Task: estimate the HSE06 on r2SCAN geometries result for a Ga atom (bonded to 4 O; 3.04 Å from the defect) at an O vacancy (charge 0; the missing O was bonded to 1 Ga and 2 Zn; nearest metals Ga at 1.5 Å, Zn at 1.5 Å, Zn at 1.9 Å, Ga at 3.0 Å and Zn at 3.3 Å) in non-crystalline Ga-Zn oxide of metal composition Ga:Zn = 1:2 (remark: such values missed their lab check; a learned potential made the glass).
Answer: quadrupole interaction constant C_Q of the ⁷¹Ga nucleus -8.5 MHz

Task: estimate the LAK on r2SCAN geometries result for a Ga atom (bonded to 4 O; 3.18 Å from the defect) at interstitial H (charge +1; as a hydroxyl; nearest metals Ga at 2.3 Å, Ga at 2.8 Å, Ga at 2.9 Å, Zn at 2.9 Å and Ga at 3.1 Å) in non-crystalline Ga-Zn oxide of metal composition Ga:Zn = 5:1 (remark: such values missed their lab check; a learned potential made the glass).
Answer: quadrupole interaction constant C_Q of the ⁷¹Ga nucleus -20.2 MHz

Task: estimate the r²SCAN result for a Ga atom (bonded to 4 O; 3.61 Å from the defect) at an O vacancy holding two H (charge +2; as one H on metal and a hydroxyl; the missing O was bonded to 1 In, 1 Ga and 1 Zn; nearest metals Zn at 1.9 Å, Ga at 2.1 Å, In at 2.9 Å, Ga at 3.3 Å and Ga at 3.3 Å) in amorphous In-Ga-Zn oxide (In:Ga:Zn = 1:2:1) (remark: such values missed their lab check; a learned potential made the glass; the sign means little, as η is near 1).
Answer: quadrupole interaction constant C_Q of the ⁷¹Ga nucleus 7.7 MHz and EFG asymmetry parameter η 0.96

Q: What does HSE06 on r2SCAN geometries give for a Ga atom (bonded to 5 O; 3.41 Å from the defect) at an O vacancy with one H 3.2 Å away (charge -1; as H on metal; the missing O was bonded to 3 Ga; the metals nearest to the vacant site are Ga at 1.6 Å, In at 1.8 Å, Ga at 2.1 Å, Ga at 3.1 Å and Ga at 3.4 Å) in amorphous In-Ga oxide (In:Ga = 1:5) (remark: such values missed their lab check; a learned potential made the glass; metals trap two of the electrons, and in HSE06 such forms are almost never as stable as charge +1)?
A: The quadrupole interaction constant C_Q of the ⁷¹Ga nucleus is 12.8 MHz.

Q: What does HSE06 on r2SCAN geometries give for a Ga atom (bonded to 4 O; 3.60 Å from the defect) at an O vacancy (charge 0; the missing O was bonded to 2 Ga and 1 Zn; nearest metals Ga at 1.5 Å, Ga at 1.5 Å, Zn at 2.1 Å, Zn at 3.0 Å and Zn at 3.4 Å) in amorphous Ga-Zn oxide (Ga:Zn = 1:5) (remark: such values missed their lab check; a learned potential made the glass)?
A: The quadrupole interaction constant C_Q of the ⁷¹Ga nucleus is 14.8 MHz.

Q: What does r2SCAN with semicore states give for a Ga atom (bonded to 5 O at 1.85 to 2.29 Å) in amorphous In-Ga-Zn-O (In:Ga:Zn = 2:3:1) (defect-free, melt-quenched sample 8) (remark: such values missed their lab check; a learned potential made the glass)?
A: The quadrupole interaction constant C_Q of the ⁷¹Ga nucleus is 28.3 MHz.

Q: What does r2SCAN with semicore states give for a Ga atom (bonded to 4 O at 1.82 to 1.88 Å) (the 3rd highest in coupling of 3 such) in non-crystalline Ga-Zn oxide of metal composition Ga:Zn = 1:1 (defect-free, melt-quenched sample 4) (remark: such values missed their lab check; a learned potential made the glass; the sign means little, as η is near 1)?
A: The quadrupole interaction constant C_Q of the ⁷¹Ga nucleus is 10.8 MHz.

Q: What does HSE06 on r2SCAN geometries give for a Ga atom (bonded to 4 O; 3.48 Å from the defect) at an O vacancy (charge 0; the missing O was bonded to 1 In, 1 Ga and 1 Zn; nearest metals Zn at 1.5 Å, Ga at 1.7 Å, In at 2.5 Å, In at 3.1 Å and Ga at 3.4 Å) in amorphous In-Ga-Zn-O (In:Ga:Zn = 3:2:1) (remark: such values missed their lab check; a learned potential made the glass; the sign means little, as η is near 1)?
A: The quadrupole interaction constant C_Q of the ⁷¹Ga nucleus is -23.8 MHz.

Task: estimate the HSE06 on r2SCAN geometries result for a Ga atom (bonded to 4 O; 3.59 Å from the defect) at an O vacancy holding two H (charge 0; as two H on metals; the missing O was bonded to 3 Ga; nearest metals Ga at 1.7 Å, Ga at 2.1 Å, Ga at 2.9 Å, Ga at 3.2 Å and Ga at 3.5 Å) in amorphous Ga₂O₃ (a-Ga₂O₃) (remark: such values missed their lab check; a learned potential made the glass).
Answer: quadrupole interaction constant C_Q of the ⁷¹Ga nucleus -12.6 MHz

Q: What does r²SCAN give for a Ga atom (bonded to 4 O; 3.02 Å from the defect) at interstitial H (charge +1; as a hydroxyl; nearest metals Ga at 2.3 Å, Zn at 2.4 Å, Zn at 2.4 Å, Ga at 2.7 Å and Ga at 3.0 Å) in amorphous In-Ga-Zn oxide (In:Ga:Zn = 1:4:1) (remark: such values missed their lab check; a learned potential made the glass)?
A: The quadrupole interaction constant C_Q of the ⁷¹Ga nucleus is -19.3 MHz and the EFG asymmetry parameter η is 0.53.

Q: What does HSE06 on r2SCAN geometries give for a Ga atom (bonded to 4 O; 3.00 Å from the defect) at interstitial H (charge +1; as a hydroxyl; nearest metals Ga at 2.3 Å, Ga at 2.7 Å, In at 2.7 Å, Ga at 2.8 Å and Ga at 2.9 Å) in non-crystalline In-Ga oxide of metal composition In:Ga = 1:2 (remark: such values missed their lab check; a learned potential made the glass; includes a lasting rearrangement of the glass)?
A: The quadrupole interaction constant C_Q of the ⁷¹Ga nucleus is 8.0 MHz.

Task: estimate the HSE06 on r2SCAN geometries result for a Ga atom (neighbours O at 1.89, 1.90, 2.08 and 2.12 Å; H at 1.63 Å; nearest metal Ga at 2.96 Å; 1.63 Å from the defect) at an O vacancy holding one H (charge -1; as H on metal; the missing O was bonded to 2 Ga and 1 Zn; nearest metals Ga at 1.6 Å, Zn at 1.8 Å, Ga at 3.1 Å, Zn at 3.4 Å and Ga at 3.5 Å) in non-crystalline Ga-Zn oxide of metal composition Ga:Zn = 2:1 (remark: such values missed their lab check; a learned potential made the glass; metals trap two of the electrons).
Answer: quadrupole interaction constant C_Q of the ⁷¹Ga nucleus -24.1 MHz and EFG asymmetry parameter η 0.39